## N_O near the a-HfO2/a-InGa3Zn2O8 interface, mixed Ga/Hf/Zn coordination (1/1/1), 0.6 Å inside a-InGa3Zn2O8 from interface 1
HSE06 results
remark: one site in one model; one charge is only metastable; the glass itself may hold the carrier; includes a wider rearrangement of the stack; not converged with the cell's size; this method missed its lab check
+1/0 CTL referenced to the VBM of amorphous InGa3Zn2O8: 3.09 eV
energy from the +1/0 transition level up to the amorphous InGa3Zn2O8 CBM: -0.23 eV
+1/0 CTL referenced to the VBM of amorphous HfO2: 2.55 eV
energy from the +1/0 transition level up to the amorphous HfO2 CBM: 3.01 eV

## N_O near the a-Al2O3/a-InGa3Zn2O8 interface, 2.5 Å from interface 1 in a-InGa3Zn2O8, coordinated by 2 Ga and 2 Zn
HSE06 results
remark: one site in one model; a metastable level; the glass itself may hold the carrier; includes a wider rearrangement of the stack; not converged with the cell's size; an unsure charge correction; this method missed its lab check
+5/+4 CTL referenced to the VBM of amorphous InGa3Zn2O8: 2.81 eV
energy from the +5/+4 transition level up to the amorphous InGa3Zn2O8 CBM: 0.05 eV
+5/+4 CTL referenced to the VBM of amorphous Al2O3: 2.56 eV
energy from the +5/+4 transition level up to the amorphous Al2O3 CBM: 2.87 eV
+4/+3 CTL referenced to the VBM of amorphous InGa3Zn2O8: 2.39 eV
energy from the +4/+3 transition level up to the amorphous InGa3Zn2O8 CBM: 0.47 eV